* orthorhombic SnSiO₄ in C222₁, #20: mTASK (remark: doubtful) harmonic average of the effective mass of holes over crystal directions 4.804 m₀
* tetragonal In₅AgY in P4/mmm, #123: optB88-vdW density of states within about 0.2 eV of the Fermi energy 0.462 states/eV per atom
* SrAgAl6 in P4/mmm: AM05 (remark: doubtful: it includes the strain energy of another functional's geometry) heat of formation -0.1 eV atom⁻¹
* monoclinic ZnCaP in C2/m, #12, uniaxial ε_[010] = +3%, ε⊥ = 0: HSE12s calculated bandgap 1.1 eV
* rhombohedral GaInPAs in R3m, #160, -1.5% (0001) biaxial strain: DFT-r2SCAN energy relative to the unstrained structure 5.206 meV per atom, average in-plane stress (tensile positive) -2.347 GPa
* rhombohedral Na₃RbCs₂As₂ in R3̄m, #166: DFT-HSE06 calculated bandgap 0.6 eV
* tetragonal Hf₂BiKO₆ in P4mm, #99: DFT-HSE06 V/N 14 Å^3/atom
* tetragonal PbGe₂ in I4₁/amd, #141: DFT-r2SCAN (remark: without LO-TO splitting) ω_max(Γ) 229 cm^-1
* rhombohedral Pb₂Cd₂SeTe₃ in R3m, #160, fixed Cd₂Hg₂SeTe₃ cell: DFT-r2SCAN (remark: without LO-TO splitting) ω_max(Γ) 202 cm^-1
* trigonal Al₃Cu₂ in P3̄m1, #164, uniaxial ε_[112̄0] = +2%, ε⊥ = 0: DFT-r2SCAN wavenumber of the lowest-lying optical phonon at the Brillouin zone centre (negative if imaginary) 115.5 cm^-1
* trigonal Sn₃TiS₃Se₅ in P3m1, #156: PET-MAD-S 1.6+D3(BJ) (machine-learned potential) K0 36 GPa
* orthorhombic Zn₂Pt₄Sc₂PrLa in C222, #21: PET-OMat-S (machine-learned potential) heat of formation -1.0 eV atom⁻¹
* tetragonal PdIrNb₆ in I4/mmm, #139: DFT-PBEsol heat of formation -0.2 eV atom⁻¹
* KIrTe2 in P-3m1: DFT-PBEsol shear modulus (VRH average) 28.39 GPa, polycrystalline Young's modulus (Hill) 71.52 GPa, elastic constant C11 114.0 GPa, elastic constant C12 37.87 GPa, elastic constant C13 27.49 GPa
* rhombohedral TlLi₂SbBr₆ in R3̄, #148: DFT-HSE06 (remark: without LO-TO splitting) ω_max(Γ) 248 cm^-1
* orthorhombic Al₃AgPtRu in Amm2, #38: DFT-PBEsol polycrystalline longitudinal sound velocity 5.006 km s⁻¹, speed of sound (shear waves, polycrystal) 2.466 km s⁻¹, θD^el 336.8 K
* orthorhombic Pd₂Pt in Cmcm, #63: DFT-r2SCAN lattice constant a 3.947 Å, length of lattice vector b 11.73 Å, length of lattice vector c 3.887 Å, crystallographic density Dx 15.05 g/cm³, average nearest-neighbor distance ⟨dNN⟩ 2.750 Å, shortest bond length from Pt to its first coordination sphere 2.741 Å
* YZr2N3 in P-3m1: DFT (LDA) heat of formation -2.4 eV atom⁻¹
* monoclinic Ga₄TeSe₂S in Pm, #6: rVV10 CBM effective mass 0.10 m₀
* In2AsSb in R3m: DFT-r2SCAN lattice constant a 4.481 Å, length of lattice vector c 43.92 Å, crystallographic density Dx 5.563 g/cm³, average nearest-neighbor distance ⟨dNN⟩ 2.709 Å
* ilmenite-type NbLiO₃ in R3̄, #148, -1% (112̄0) biaxial strain: DFT-r2SCAN calculated lowest direct bandgap 4.372 eV; vs lab value: unstrained NbLiO3 (R3c): smallest direct gap = 4.0 eV (single crystal, 298 K, direct transition)
* tetragonal FeMnSi₄ in P4/mmm, #123: DFT-r2SCAN V/N 13 Å^3/atom
* InB4P3As2 in Imm2: PET-OMAD-S (machine-learned potential) shear modulus (VRH average) 85.48 GPa, polycrystalline Young's modulus (Hill) 208.6 GPa, Poisson's ratio (Voigt–Reuss–Hill average) 0.220, HV (empirical estimate) 12.91 GPa, polycrystalline longitudinal sound velocity 7.210 km s⁻¹, speed of sound (shear waves, polycrystal) 4.319 km s⁻¹
* MgCd7SSe7 in P3m1, -0.5% biaxial strain in the (0001) plane: DFT-HSE06 (0001) out-of-plane strain 0.427 %